First-principles data

At the PBE0-D3(BJ) level, gaseous In(OH)2 shows a In-O distance (centre to ligand) of 2.004 Å, an intrinsic atomic orbital charge on the central In of 0.91 e and a Bader charge on the central In of 1.19 e. According to a collision-limit estimate on CCSD(T)//PBE0-D3(BJ), the gas-phase reaction ZnMe(OiPr) → Zn(OiPr) + Me (remark: not checked against measurements) has a log10 of an upper bound on the high-pressure rate constant in s⁻¹ (200 °C) of -18.0, a log10 of an upper bound on the high-pressure rate constant in s⁻¹ (300 °C) of -11.7 and a log10 of an upper bound on the high-pressure rate constant in s⁻¹ (400 °C) of -7.3. At the rev-vdW-DF2//r2SCAN+rVV10 level, the reaction Mo(PhEt)2 → C16H19Mo* + H* (by C-H scission; Mo(PhEt)2 = bis(ethylbenzene)molybdenum) at a full inhibitor layer of pyridine (bound by pyridine → C5H4N* + ½ H2; 4.6 per nm²) on clean (110) facet of Mo (1.54 nm² cell) (remark: not checked against measurements; a structure isn't fully relaxed) shows a transition-state energy (relative to the separated reactants) of 1.34 eV, a shift of the transition-state energy by the inhibitor (inhibited less uninhibited surface, each at its best site) of 4.43 eV and a reaction energy (from the separated reactants to the adsorbed products) of 0.79 eV. According to optB88-vdW//rev-vdW-DF2, the reaction Ru(C2H5)Cp(CO)2* → Ru(cyclo[CCHCHCHCH])(C2H5)(CO)2* + H* on Ru(10-15) (remark: the same calculation in rev-vdW-DF2 missed its lab check) has an activation barrier from the adsorbed reactant of 0.44 eV and an energy of the transition state relative to the gas-phase reactant of -2.90 eV. According to ωB97M-V//ωB97X-D3(BJ), the gas-phase dissociative ionization e⁻ + ReF6 → ReF5⁺ + F + 2 e⁻ (remark: not checked against measurements) has a thermochemical threshold energy at 0 K of 14.27 eV. At the r²SCAN level, P42/nmc tetragonal ZrO₂, Gd on 6.25% of cation sites, compensating O vacancies on 1.56% of O sites (clamped to the polar phase's (111) plane at -3% biaxial strain, in its own lowest orientation, one quasi-random Zr30Gd2O63 cell) (remark: the same calculation in r2SCAN+rVV10 missed its lab check; the tetragonal cell is distorted, and is tetragonal only on average) shows a mean static permittivity (at fixed strain) of 24.5, a static permittivity normal to the film (at fixed strain, with its fourfold axis at about 55° to the film's normal) of 21.4, a lowest principal static permittivity (at fixed strain) of 17.6, a middle principal static permittivity (at fixed strain) of 23.4 and a highest principal static permittivity (at fixed strain) of 32.5. At the HSE06 (partly with r2SCAN force constants) + T-matrix and Boltzmann transport level, Cl on N's site in BN (F-43m) (charge +2, no free-carrier scattering, 1e20 defects/cm³) (remark: the same calculation in r2SCAN missed its lab check on dopants that give free carriers; the defect's scattering is probably a little low; from a small supercell, whose images affect the defect strongly) shows a mean phonon-defect scattering rate from the force-constant change alone (3 THz) of 0.037 ns⁻¹, a mean phonon-defect scattering rate from the force-constant change alone (4 THz) of 0.12 ns⁻¹, a mean phonon-defect scattering rate from the force-constant change alone (6 THz) of 0.69 ns⁻¹, a mean phonon-defect scattering rate from the force-constant change alone (8 THz) of 2.5 ns⁻¹, a mean phonon-defect scattering rate from the force-constant change alone (12 THz) of 17 ns⁻¹ and a mean phonon-defect scattering rate from the force-constant change alone (16 THz) of 73 ns⁻¹. At the r2SCAN+rVV10 level, a C atom (in C8H18MoN2; bonded to 3 H and C; one of 6 alike) of the adsorbed product of the step O-Mo(NtBu)2(NMe2)* + H → O-Mo(NtBu)2* + HNMe2 (earlier: Mo(NtBu)2(NMe2)2 binds at O-H and loses NMe2 as HNMe2) on (101) surface of α-cristobalite SiO₂ with a single-silanol density of 4.9 nm⁻² (coverage 0.61 per nm²) (remark: the product may have lower forms) shows a bond length C-H of 1.09 Å, a bond length C-C of 1.53 Å and a height above the adsorbate-free surface's top heavy atom of 3.0 Å. At the r2SCAN-D4//ωB97X-D3(BJ) level, electron-induced dipolar dissociation (DD) of an isolated SbI molecule into Sb⁺ and I⁻ (remark: not checked against measurements; an atom's spin-orbit lowering may be too small) shows a thermochemical threshold energy at 0 K of 8.05 eV. At the rev-vdW-DF2 level, As-for-Se substitution in a freestanding 1T-phase ZrSe₂ monolayer (remark: such values missed their lab check) shows a transition level above valence band (+1/-1) of -0.11 eV, a transition level below conduction band (+1/-1) of 0.56 eV and a transition level relative to the vacuum level (+1/-1) of -5.87 eV. At the r2SCAN-D4//PBE0-D3(BJ) level, the gas-phase reaction CdEt → Cd + Et shows a bond dissociation enthalpy at 298 K of 28.8 kJ/mol. At the GGA-PBEsol level, Rh3Ru surface alloy on Rh(111), confined to the top layer (remark: the added element's arrangement is assumed) shows a d-band centre of top-layer Rh relative to the Fermi level of -1.92 eV and a d-band centre of top-layer Ru relative to the Fermi level of -1.51 eV. At the harmonic transition-state theory on rev-vdW-DF2 level, the reaction SiFI2* → SiI2* + F* on Si-terminated C54-TiSi2(111) (remark: this method missed its lab check on barriers) shows a log10 of the forward rate constant in s⁻¹ (200 °C) of 7.2, a log10 of the forward rate constant in s⁻¹ (300 °C) of 8.2, a log10 of the forward rate constant in s⁻¹ (400 °C) of 8.9 and a log10 of the backward rate constant in s⁻¹ (300 °C, per site at unit coverages) of 10.0. At the harmonic transition-state theory on optB88-vdW//rev-vdW-DF2 level, the reaction HCl* + O* → OH* + Cl* on Mo/N-terminated β-Mo2N(001) (remark: the same calculation in rev-vdW-DF2 missed its lab check on barriers; no saddle, as the path falls straight to the products) shows a log10 of the backward rate constant in s⁻¹ (300 °C, per site at unit coverages) of 1.0. At the PBE0-D3(BJ) on r2SCAN+rVV10 geometries level, the reaction Si-N + NH3 → Si-NH2 + H-N of one molecule with one Si-N bond in amorphous Si2N2O (at the bond with the lowest transition state found) (remark: barely checked against measurements; a learned potential made the glass; probably about 0.2 eV too low, to judge by coupled cluster on molecules) shows an activation barrier (from the molecule's lowest state beside the bond) of 0.42 eV. At the ωB97M-V//ωB97X-D3(BJ) level, gaseous PdBr2⁺ (rearranged, cation of: palladium dibromide) shows a ground-state spin multiplicity of 2. According to ωB97M-V/SMD//B3LYP-D4, acid hydrolysis of the Si–N bond in the silicon nitride cluster model SiH(OH)₂-NHSiH₃ by H₃O⁺ in aqueous solution (3 further explicit waters, etchant at 1 mol/L, associative path) (remark: this method missed its lab check; the vibrations don't confirm a saddle; ωB97M-V's Si-N barriers are far below those from measured etch rates) has a gas-phase electronic part of the Gibbs energy barrier at 25 °C of -90.7 kJ/mol, a continuum solvation part of the Gibbs energy barrier at 25 °C of 54.9 kJ/mol, a zero-point part of the Gibbs energy barrier at 25 °C of 17.2 kJ/mol, a thermal enthalpy part of the Gibbs energy barrier at 25 °C of -3.9 kJ/mol and an entropic (-TΔS) part of the Gibbs energy barrier at 25 °C of 60.6 kJ/mol. At the rev-vdW-DF2 level, NH on Si-terminated t-MoSi₂(112) (1.24 nm² cell) (remark: not checked against measurements) shows a mean formation energy per adsorbate (0.8 per nm², against NH3(g) and H2(g)) of -0.60 eV, a mean formation energy per adsorbate (2.4 per nm², against NH3(g) and H2(g)) of -0.60 eV and a mean formation energy per adsorbate (4.8 per nm², against NH3(g) and H2(g)) of -0.55 eV. According to HSE, the Li-Sn pair (Li_Zn–Sn_Ga) in InGaZnO₄ (P2/m, no. 10) (with its cations ordered, in its lowest form at each charge) (remark: the pair may not be bound; not checked against measurements) has a transition level above valence band (+2/+1) of 0.08 eV, a pressure coefficient of the transition level's height above the valence band (+2/+1) of -30 meV/GPa and a pressure coefficient of the transition level's depth below the conduction band (+2/+1) of 53 meV/GPa. According to binary-encounter-Bethe (BEB) theory on Hartree-Fock orbitals with an ωB97M-V threshold, gaseous MoSF2 (name: difluorosulfidomolybdenum) (remark: not checked against measurements; Hartree-Fock's electronic state may differ from DFT's) has an electron-impact ionization rate coefficient (Maxwellian electrons, kT = 2 eV) of 1.6e-16 m³/s, an electron-impact ionization rate coefficient (Maxwellian electrons, kT = 3 eV) of 1.4e-15 m³/s, an electron-impact ionization rate coefficient (Maxwellian electrons, kT = 5 eV) of 9.9e-15 m³/s and an electron-impact ionization rate coefficient (Maxwellian electrons, kT = 10 eV) of 5.5e-14 m³/s. At the a collision-limit estimate on ωB97M(2)//PBE0-D3(BJ) level, the gas-phase reaction Pd(PMe3)2 → Pd(PMe3) + PMe3 (remark: not checked against measurements) shows a log10 of an upper bound on the high-pressure rate constant in s⁻¹ (200 °C) of -0.6, a log10 of an upper bound on the high-pressure rate constant in s⁻¹ (300 °C) of 2.6 and a log10 of an upper bound on the high-pressure rate constant in s⁻¹ (400 °C) of 4.9. According to CCSD(T)//ωB97X-D3(BJ), cleavage of the CoF–H bond in gas-phase CoHF (remark: not checked against measurements; a ground state's spin is unsure) has a bond dissociation energy at 0 K of 3.06 eV. According to LAK on r2SCAN geometries, a Zn atom (bonded to 4 O; 3.21 Å from the defect) at an O vacancy holding two H (charge +2; as one H on metal and a hydroxyl; the missing O was bonded to 2 In and 1 Ga; nearest metals Ga at 1.7 Å, In at 2.1 Å, Zn at 3.2 Å, In at 3.3 Å and Zn at 3.4 Å) in amorphous phase of In-Ga-Zn-O with 5:1:6 cation stoichiometry (remark: such values missed their lab check; a learned potential made the glass) has a quadrupole coupling C_Q of ⁶⁷Zn of -20.2 MHz. According to B3LYP-D4/C-PCM, the third intermediate in the aqueous oxidation of the In-N bond of In(OH)2(H2O)-NH2 (a cluster model of InN) by Br2 (3 further explicit waters, etchant at 1 mol/L, multistep oxidation; at this point: with the bond whole and a new group other than water on the metal after the oxidant has split) has a In-N distance (bond to the leaving group) of 2.380 Å, a In-Br distance (new bond) of 2.559 Å and an angle between the new bond and the bond to the leaving group of 95 degrees.